DFT results

VFeAs2 (space group Pmc21), spins up-down-up-down | TM | density of electronic states g(E) within roughly 0.4 eV on either side of the Fermi level 0.736 states/eV per atom | maximum spin magnetic moment on a single atom 1.263 μ_B | energy difference E − E(ferromagnetic start) 29.41 meV per Fe atom
CuZn2Au9 (space group Cmmm) | vdW-DF2 | density of electronic states g(E) within roughly 0.4 eV on either side of the Fermi level 0.291 states/eV per atom
In2Au3Pd2Ni2 (space group P-1), ordering with P-1 symmetry, 43% of pairs unlike | HSEsol+SOC | density of electronic states g(E) within roughly 0.4 eV on either side of the Fermi level 0.294 states/eV per atom
TaMoVO6 (space group P42nm) | WC (remark: not the ground state; doubtful) | density of electronic states g(E) within roughly 0.4 eV on either side of the Fermi level 0.401 states/eV per atom
ZnCo3Fe2 (space group P-3m1) | DFT-PBEsol | density of electronic states g(E) within roughly 0.4 eV on either side of the Fermi level 0.589 states/eV per atom | electron spin polarization in an energy window around EF -23.46 % | maximum spin magnetic moment on a single atom 2.678 μ_B
rutile VO2 (space group P42/mnm) | BLYP | density of electronic states g(E) within roughly 0.4 eV on either side of the Fermi level 0.534 states/eV per atom | electron spin polarization in an energy window around EF 86.36 % | maximum spin magnetic moment on a single atom 1.025 μ_B
Y4SnPTe2 (space group Imma) | DFT-HSE06 | density of electronic states g(E) within roughly 0.4 eV on either side of the Fermi level 0.230 states/eV per atom
LaCo4B (space group P6/mmm), spins ferromagnetic | DFT-PBEsol | density of electronic states g(E) within roughly 0.4 eV on either side of the Fermi level 1.142 states/eV per atom | electron spin polarization in an energy window around EF -54.66 % | maximum spin magnetic moment on a single atom 1.619 μ_B
Pb3Si13 (space group R3m), at 4 gigapascals | WC | density of electronic states g(E) within roughly 0.4 eV on either side of the Fermi level 0.161 states/eV per atom
HgPbTe2 (space group C2/m), -0.8% (010) biaxial strain | DFT-r2SCAN | density of electronic states g(E) within roughly 0.4 eV on either side of the Fermi level 0.304 states/eV per atom | elastic strain energy 0.776 meV per atom | mean in-plane stress σ∥ (positive = tensile) -0.445 GPa
InAu5F8 (space group R-3m) | DFT (LDA) | density of electronic states g(E) within roughly 0.4 eV on either side of the Fermi level 0.707 states/eV per atom
Ni5Co4Mo3 (space group P4/mmm) | vdW-DF2 | density of electronic states g(E) within roughly 0.4 eV on either side of the Fermi level 1.300 states/eV per atom
ordered TaW4.5Mo0.5 (space group P-3m1), -0.8% (11-20) biaxial strain | DFT-r2SCAN | density of electronic states g(E) within roughly 0.4 eV on either side of the Fermi level 0.365 states/eV per atom | elastic strain energy 3.413 meV per atom | mean in-plane stress σ∥ (positive = tensile) -4.172 GPa
Sn3Cu2AuPd6 (space group Pmmm), -2.25% (010) biaxial strain | DFT-HSE06 | density of electronic states g(E) within roughly 0.4 eV on either side of the Fermi level 0.373 states/eV per atom | elastic strain energy 7.172 meV per atom | mean in-plane stress σ∥ (positive = tensile) -3.321 GPa
Cr2Te2BrI (space group Pmm2), spins ferromagnetic | MS0 | density of electronic states g(E) within roughly 0.4 eV on either side of the Fermi level 0.114 states/eV per atom | electron spin polarization in an energy window around EF 76.29 % | maximum spin magnetic moment on a single atom 3.078 μ_B
Zn6Au2CoTa3 (space group Cmmm) | DFT-r2SCAN (remark: not the ground state) | density of electronic states g(E) within roughly 0.4 eV on either side of the Fermi level 0.383 states/eV per atom | electron spin polarization in an energy window around EF -6.76 % | arithmetic mean of the Voigt and Reuss shear moduli 62.08 GPa | VRH Young's modulus 164.1 GPa | maximum spin magnetic moment on a single atom 1.755 μ_B | Poisson's ratio νH in the Hill approximation 0.321
VSn4Te10 (space group P-3m1) | rVV10 | density of electronic states g(E) within roughly 0.4 eV on either side of the Fermi level 0.777 states/eV per atom | electron spin polarization in an energy window around EF 21.38 % | maximum spin magnetic moment on a single atom 1.983 μ_B
Ni2CdMn (space group I4/mmm) | PBEsol+SOC | density of electronic states g(E) within roughly 0.4 eV on either side of the Fermi level 0.444 states/eV per atom | maximum spin magnetic moment on a single atom 3.501 μ_B | maximum on-site orbital magnetic moment (absolute value) 0.013 μ_B
PdZn3Au10W2 (space group Amm2), -1.5% (001) biaxial strain | DFT-PBEsol | density of electronic states g(E) within roughly 0.4 eV on either side of the Fermi level 0.497 states/eV per atom | elastic strain energy 3.779 meV per atom | mean in-plane stress σ∥ (positive = tensile) -2.390 GPa
Ga3Lu (space group I4/mmm) | DFT-r2SCAN | density of electronic states g(E) within roughly 0.4 eV on either side of the Fermi level 0.436 states/eV per atom
GaFePdHf (space group I-4m2) | DFT-HSE06 | density of electronic states g(E) within roughly 0.4 eV on either side of the Fermi level 0.415 states/eV per atom | maximum spin magnetic moment on a single atom 2.364 μ_B
AlCr2Ta2C3 (space group P63/mmc) | MGGAC | density of electronic states g(E) within roughly 0.4 eV on either side of the Fermi level 0.222 states/eV per atom | electron spin polarization in an energy window around EF -9.70 % | maximum spin magnetic moment on a single atom 1.886 μ_B
Co2BC (space group P-6m2) | DFT-PBEsol | density of electronic states g(E) within roughly 0.4 eV on either side of the Fermi level 0.533 states/eV per atom
Au5Mg5SrBa (space group Pmmm) | BEEF-vdW | density of electronic states g(E) within roughly 0.4 eV on either side of the Fermi level 0.459 states/eV per atom
MoLi2NaO4 (space group P-421m) | DFT-r2SCAN | density of electronic states g(E) within roughly 0.4 eV on either side of the Fermi level 0.183 states/eV per atom | electron spin polarization in an energy window around EF 75.26 % | maximum spin magnetic moment on a single atom 0.746 μ_B | energy relative to the ordered I-42m structure 414.0 meV per atom
ZrHf4S9Te (space group P3m1) | rev-vdW-DF2 | density of electronic states g(E) within roughly 0.4 eV on either side of the Fermi level 0.185 states/eV per atom
MnW3Se8 (space group R-3m) | OFR2 | density of electronic states g(E) within roughly 0.4 eV on either side of the Fermi level 0.535 states/eV per atom | electron spin polarization in an energy window around EF 12.63 % | maximum spin magnetic moment on a single atom 3.153 μ_B
Pb11SnCu2Ni6 (space group Pm) | DFT-r2SCAN | density of electronic states g(E) within roughly 0.4 eV on either side of the Fermi level 0.492 states/eV per atom
Al6Zn6ScY2 (space group Fmmm) | DFT-r2SCAN | density of electronic states g(E) within roughly 0.4 eV on either side of the Fermi level 0.261 states/eV per atom
NiVBaAs2 (space group I-4m2), parallel magnetic moments | DFT-PBEsol | density of electronic states g(E) within roughly 0.4 eV on either side of the Fermi level 0.579 states/eV per atom | electron spin polarization in an energy window around EF 39.36 % | maximum spin magnetic moment on a single atom 1.107 μ_B
Y2Zn17 (space group R-3m) | revTPSS | density of electronic states g(E) within roughly 0.4 eV on either side of the Fermi level 0.241 states/eV per atom
Al4Ru6SiGe (space group C2/m), uniaxial strain ε = +1% along [100] | TM | density of electronic states g(E) within roughly 0.4 eV on either side of the Fermi level 0.571 states/eV per atom | elastic strain energy 1.313 meV per atom | uniaxial stress (tension positive) 3.298 GPa